First-principles data

[DFT-HSE06] m-zirconia, pair made of Si incorporated on the Zr sublattice and Y incorporated on the Zr sublattice, charge 0, spin 1/2, about C1 symmetry, nucleus: Zr with 7 O at 2.05 to 2.27 Å, 2.27 Å from the atom with the most spin (remark: a lower, rearranged state exists; the isotropic part lacks core polarization): axial hyperfine parameter b of ⁹¹Zr (defined by A∥ = a + 2b) = 0.43 MHz
[HSE06 on r²SCAN geometries] amorphous In-Ga-Zn oxide (In:Ga:Zn = 4:1:1), O atom (bonded to 2 In, 1 Ga and 1 Zn; 3.70 Å from the defect) at an O vacancy holding one H (charge +1; as H on metal; the missing O was bonded to 2 In, 1 Ga and 1 Zn; nearest metals Ga at 1.6 Å, Zn at 2.1 Å, In at 2.4 Å, In at 2.5 Å and Ga at 3.2 Å) (remark: such values missed their lab check; a learned potential made the glass): C_Q (e²qQ/h) of ¹⁷O = -1.71 MHz
[RPBE//rev-vdW-DF2] reaction Al(CH₃CH(CH₂)CH₃)2(Cp)* → Al(CH₃CH(CH₂)CH₃)(Cp)* + CH₃CH(CH₂)CH₃* on Al-terminated NiAl(100) (remark: this method puts whole depositions too far uphill; a bond is so stretched that an adsorbate may be little more than its pieces; an adsorbate's ring lies on the surface, and has nearly left its metal): reaction energy with each species adsorbed separately = -0.66 eV
[PW6B95-D3(BJ)//ωB97X-D3(BJ)] gas-phase ligand exchange Ta((CH3)3CN)(N(CH3)2)3 + AlH(CH3)2 → TaH((CH3)3CN)(N(CH3)2)2 + Al(N(CH3)2)(CH3)2 (remark: not checked against measurements): ΔH_rxn at 298 K = -2.6 kJ mol⁻¹
[RPBE] Mg at the (101̄3)[12̄10] symmetric tilt grain boundary of hcp Ru, Γ = 1/0.67 atoms/nm² (remark: only its sign in r2SCAN was checked against measurements): change in Griffith work of interfacial separation per solute atom (Rice-Wang, negative if embrittling), solute at the energetically preferred site on either fracture surface = -1.30 eV
[r²SCAN+rVV10] O vacancy near the a-Al₂O₃/SnO(001) interface, 2.7 Å into the amorphous Al2O3 from interface 1, total charge 0, reaction: the O vacancy + H2 → 2 H on its cations (remark: one path at one site in one model; the products have a lower arrangement; not checked against measurements): ΔE_FS vs. neutral site + H₂(g) = -1.11 eV
[transition-state theory on r²SCAN+rVV10] single Si atom adsorbed on Nb(100) (remark: this method missed its lab check on barriers): single-path hopping rate in the most favorable direction at 25 °C = 3e-21 s⁻¹, single-path hopping rate in the most favorable direction at 100 °C = 1.6e-14 s⁻¹, single-path hopping rate in the most favorable direction at 250 °C = 7.1e-07 s⁻¹, single-path hopping rate in the most favorable direction at 400 °C = 0.013 s⁻¹
[r²SCAN molecular dynamics] pristine amorphous Al₂O₃ surface, one impact of a neutral 50 eV Ar atom, 0° off-normal, 0 K slab, initial line of flight 0.83 Å from O (z = 1.5 Å) and 1.21 Å from Al (z = 1.9 Å), depth z positive into the slab from the outermost host atom (remark: one trajectory, not a mean; a learned potential made the glass): potential energy change at 0.8 fs = -0.02 eV, potential energy change at 5 fs = 0.20 eV, potential energy change at 9.2 fs = 2.09 eV, potential energy change at 13.5 fs = 9.58 eV, potential energy change at 17.1 fs = 15.31 eV, potential energy change at 19.1 fs = 16.39 eV
[r²SCAN with HSE06 band edges] ordered Mg₀.₅Zn₀.₅O (#26), Pd incorporated on the Zn sublattice, atomically ordered alloy (remark: less sure for a partly filled d or f shell; the host's gap may be too narrow): (+2/+1) CTL above the VBM = 0.73 eV, (+2/+1) CTL below the CBM = 3.13 eV, (+1/0) CTL above the VBM = 1.77 eV, (+1/0) CTL below the CBM = 2.10 eV, (0/−1) CTL above the VBM = 3.16 eV, (0/−1) CTL below the CBM = 0.71 eV
[HSE06 on r²SCAN+rVV10 geometries] La- and F-doped o-Hf₀.₅Zr₀.₅O₂ (Pca2₁), La on 3.12% of cation sites and F on 1.56% of anion sites, zero pressure, single Zr₁₆Hf₁₅LaO₆₃F SQS realization, uniform (no nucleation or domain walls) switching via Pbcm with through-plane O displacement past the cations: computed band gap (at the transition state) = 5.59 eV
[r²SCAN+rVV10 on rev-vdW-DF2 geometries] bare tetragonal SrTiO3(001), TiO2-ended, ordered monolayer of the alcohol C12H26O (R-OH → RO* + H*, R = dodecyl, H* on a surface anion), areal density 4.95 nm⁻², 3-molecule supercell (remark: not checked against measurements; protons moved, so the layer isn't quite the equation's product): monolayer formation energy per molecule from the uncoated substrate and the vapor (negative values favorable) = -2.41 eV
[RPBE//r²SCAN+rVV10] otherwise clean Ge(001)-2×1, reaction SnH3* → SnH2* + H* (decomposition of an adsorbed fragment; the group's H moves to a surface Ge atom that is bonded to its site, and its Sn atom bonds to a surface Ge atom that is bonded to its site) at neighbouring atoms of two dimers in one row (Ge-SnH3 and Ge-H), 2.56 nm² cell (remark: r2SCAN+rVV10 missed its lab check on barriers; a state with two lone dangling bonds may have a lower, spin-polarized form): E_act, greatest rise from an energy minimum to a first-order saddle point = 0.30 eV, reverse reaction barrier, largest minimum-to-saddle-point rise = 0.15 eV
[DFT-r2SCAN] 4H-SiC (P63mc), As on Si's site next to interstitial C, 4H polytype, charge 0, Cs symmetry, atom: the defect's C, with 1 C, 1 As and 3 Si as neighbours: highest single-atom vibrational wavenumber with all other atoms frozen = 1168 cm-1, Einstein wavenumber along the intermediate principal axis (all other atoms fixed) = 793 cm-1, ν̃_E (softest axis, all other atoms fixed) = 349 cm-1
[r²SCAN ΔSCF on r²SCAN+rVV10 geometries] bare TiN(100), surface Ti atom (bonded to 5 N, and to Cl of the adsorbate; level with the adsorbate-free surface's top heavy atom; one of 4 alike) beside intact adsorbed SnCl4, coverage 0.86 per nm² (remark: its lab check passed, but had no case like this; its calibration, in a metal, may not carry over): Ti 2p3/2 binding energy (referenced to the Fermi level, calibrated to one measured line) = 455.01 eV
[r²SCAN+rVV10] δ-ZnCl2(100), reaction Zn* + 2 Cl* + 2 PEt3(g) → Zn vacancy + ZnCl2(PEt3)2(g) at a top Zn atom (originally bonded to 4 Cl), 1.82 nm² cell (remark: not checked against measurements): overall reaction energy, normalized per atom removed = 0.10 eV
[harmonic transition-state theory on RPBE//rev-vdW-DF2] H₂* + Cl* → HCl* + H* on Mo₅Si₃ (110), Si-terminated surface: base-10 logarithm of the per-site forward rate constant in s⁻¹ at 200 °C and unit coverages = -4.9, base-10 logarithm of the per-site forward rate constant in s⁻¹ at 300 °C and unit coverages = -2.4, base-10 logarithm of the per-site forward rate constant in s⁻¹ at 400 °C and unit coverages = -0.6, log10 of the site-normalized backward rate constant in s⁻¹ at unit coverages, 300 °C = 5.8
[harmonic transition-state theory on RPBE//rev-vdW-DF2] loss of one H atom from adsorbed HCOO to the Rh(100) surface, leaving CO₂* and H*: 200 °C forward rate constant, log10(k/s⁻¹) = 4.6, 300 °C forward rate constant, log10(k/s⁻¹) = 5.9, 400 °C forward rate constant, log10(k/s⁻¹) = 6.9, log10 of the site-normalized backward rate constant in s⁻¹ at unit coverages, 300 °C = 7.4
[r²SCAN+rVV10 with HSE06 band edges] rock-salt lead selenide (#225), O at an interstitial site, μ_i = μ_i(pure element) for every species (remark: a lower state may be missing; not checked against measurements): formation energy for E_F in the middle of the band gap = -0.65 eV, most stable charge state with the Fermi level at midgap = -2 e
[HISS] HfSiO4 (I41/amd), Cu on Hf's site, net spin 3 μB at charge 0 and 2 μB at charge -1 (remark: the same atoms are lower as another defect; the spin is unsure; a lower electronic state was found; the carrier moves to other atoms on the way, and a lower barrier may exist; such barriers missed their lab check, and real ones can be far lower): E_b,p (classical, CC diagram, q = -1 before capture) = 0.04 eV, Marcus barrier height for hole trapping at the defect with charge -1 = 0.00 eV
[LAK on r²SCAN geometries] amorphous Ga₂O₃ (a-Ga₂O₃), O atom (bonded to 3 Ga; 3.83 Å from the defect) at an O vacancy holding one H (charge +1; as H on metal; the missing O was bonded to 3 Ga; nearest metals Ga at 2.0 Å, Ga at 2.0 Å, Ga at 2.2 Å, Ga at 3.1 Å and Ga at 3.3 Å) (remark: such values missed their lab check; a learned potential made the glass): C_Q (e²qQ/h) of ¹⁷O = 5.35 MHz
[detailed balance with unit sticking on optB88-vdW//rev-vdW-DF2] SiI₄* on Si-terminated HfSi(210) (cell axes b < c < a) (remark: the same calculation in rev-vdW-DF2 missed its lab check on binding energies; an adsorbate has partly split; a pose with a barely broken bond is lower; some starts fell apart, so it may be short-lived): log10 of the desorption rate constant in s⁻¹ at 200 °C = -20.2, log10 of the desorption rate constant in s⁻¹ at 300 °C = -13.9, log10 of the desorption rate constant in s⁻¹ at 400 °C = -9.4
[DFT-r2SCAN] Mg-substituted BeO in the zinc blende structure, with a Mg cation site fraction of 33.3%, fully relaxed Be₃₂Mg₁₆O₄₈ supercell, one special quasi-random structure (remark: not checked against measurements): a = 4.054 Å
[DFT-r2SCAN] amorphous InGaZnO4 (cooled at 3 K/ps), O atom (bonded to 2 In, 1 Ga and 1 Zn; 3.41 Å from the defect) at interstitial H (charge +1; as a hydroxyl; nearest metals Ga at 2.4 Å, Zn at 2.5 Å, In at 2.6 Å, In at 3.1 Å and Zn at 3.1 Å) (remark: not checked against measurements; a learned potential made the glass; without the cell's charged background, about 0.2 eV higher per unit of positive charge; with the core hole its sign may differ): initial-state oxygen 1s core-electron binding energy minus its mean value in the film without defects = 0.30 eV, initial-state ΔBE(O 1s) vs. the same atom without the defect = 0.16 eV
[DD-RSH-CAM] ordered In₀.₂₅Al₀.₇₅As (#215), Re incorporated on the Al sublattice, atomically ordered alloy (remark: spin-orbit coupling matters here, and is left out; less sure for a partly filled d or f shell): (+1/0) CTL above the VBM = 0.78 eV, (+1/0) CTL below the CBM = 1.48 eV, (0/−1) CTL above the VBM = 1.64 eV, (0/−1) CTL below the CBM = 0.62 eV
[HSE06 ΔSCF on r²SCAN+rVV10 geometries] unfunctionalized (101̄0) face of ZnO in the wurtzite structure, surface Zn atom (bonded to 3 O, and to S of the adsorbate; level with the adsorbate-free surface's top heavy atom) beside intact adsorbed EtSH, at a coverage of 0.75/nm² (remark: its lab check passed, but had no case like this; its calibration, in a metal, may not carry over; at best metastable, as a reacted form is lower): Zn 2p3/2 binding energy (referenced to the vacuum level of the adsorbate-free surface, calibrated to one measured line) = 1026.50 eV
[r²SCAN+rVV10] one S atom on free-standing monolayer 1H-MoS2 with two S vacancies, one in each face and as close as they can be (remark: barely checked against measurements): BE at the most stable site (vs. gas-phase atom, positive if bound) = 5.94 eV, energy of the deepest site relative to adsorption on the pristine sheet = -3.93 eV
[ωB97M-V//r²SCAN+rVV10] BaF2(111), reaction Ba* + 2 F* + pyridine(g) → Ba vacancy + BaF2(py)(g) (py = pyridine) at a top Ba atom (originally bonded to 7 F), 1.48 nm² cell (remark: not checked against measurements): overall reaction energy, normalized per atom removed = 5.43 eV
[DFT-HSE06] nitrogen substituting for silicon with added hydrogen close to the interface between Si₃N₄ and Si(001), z = 9.0 Å into Si, with z = 0 at interface 2 (remark: one site in one model; the passivant doesn't stay bonded at the defect; not checked against measurements): H binding energy for a Fermi level at the top of the Si valence band, measured from interstitial H lying 8.5 Å into the Si (positive means bound) = 1.36 eV, energy gained on trapping H from an interstitial site 8.5 Å deep in the Si with E_F at Si midgap = 2.04 eV, binding energy relative to interstitial H at a depth of 8.5 Å in the Si (positive if bound) with the Fermi level at the Si conduction band minimum = 1.82 eV
[HSE06 on r²SCAN geometries] a-In-Ga-O (cation ratio In:Ga = 1:5), Ga atom (bonded to 4 O; to 5 O without the defect; 3.08 Å from the defect) at an O vacancy (charge +2; the missing O was bonded to 3 Ga; nearest metals Ga at 2.1 Å, Ga at 2.4 Å, Ga at 3.0 Å, Ga at 3.1 Å and Ga at 3.6 Å) (remark: such values missed their lab check; a learned potential made the glass; includes a lasting rearrangement of the glass): NQCC C_Q for Ga-71 = -8.4 MHz
[DFT-r2SCAN] a-In-Ga-O (cation ratio In:Ga = 1:2), O atom (bonded to 3 In and 1 Ga; 3.71 Å from the defect) at interstitial H (charge -1; as a hydroxyl; nearest metals Ga at 2.3 Å, Ga at 2.5 Å, In at 2.5 Å, Ga at 2.9 Å and In at 3.0 Å) (remark: not checked against measurements; a learned potential made the glass; metals trap two of the electrons, and in HSE06 such forms are almost never as stable as charge +1; includes a lasting rearrangement of the glass; without the cell's charged background, about 0.2 eV higher per unit of positive charge; with the core hole its sign may differ): initial-state oxygen 1s core-electron binding energy minus its mean value in the film without defects = -0.06 eV, initial-state ΔBE(O 1s) vs. the same atom without the defect = 0.16 eV
[PBEsol ΔSCF on r²SCAN geometries] metal-insulator-metal stack (amorphous SiO₂, TiN(001) electrodes, O excess of 1.7 atoms/nm²), added N atom (bonded to 2 Si at 1.64 to 1.67 Å and 1 Ti at 1.98 Å; 1.9 Å into the amorphous SiO2 from the electrode's outer plane) at N on O's site (1.9 Å into the amorphous SiO2 from the electrode's outer plane) in a stack (remark: atoms' shifts narrowly missed their lab check; one small model of the interface): N 1s BE (vs. E_F, calibrated to one measured line) = 396.36 eV, N 1s core-level shift (CLS) referenced to the mean binding energy within the electrode in the absence of the defect = -1.08 eV, initial-state component of the N 1s binding-energy shift, referenced to the average peak position inside the electrode in the defect-free structure = -2.10 eV, core-hole relaxation part of the N 1s chemical shift with respect to the average line inside the electrode in the pristine structure = 1.02 eV
[DD-RSH-CAM] zinc-blende ZnS, Co at an interstitial site (remark: a lower state may be missing; less sure for a partly filled d or f shell; this method missed its lab check): (+2/+1) CTL above the VBM = 2.11 eV, (+2/+1) CTL below the CBM = 1.99 eV